Calculated properties

formula, space group, method, result
Lu₄PtTe₄, "P-43m, cubic", r²SCAN+rVV10, net spin moment 0.00 μB per atom
Br₄MgSb₂Sn, "P3m1, trigonal", HSE06+D3, calculated direct band gap 1.49 eV; density ρ 4.85 g/cm³; energy relative to competing phases 97 meV atom⁻¹